First-principles data

CuIr2Sr2Si3 (Amm2), neutral Si_{Cu} center, 32-atom simulation cell, with respect to the elemental phases
functional: r2SCAN
defect formation enthalpy ΔHf: -0.36 eV

MgTi2Mo (P4/mmm)
functional: optPBE-vdW
mean atomic volume: 17.8 Å^3/atom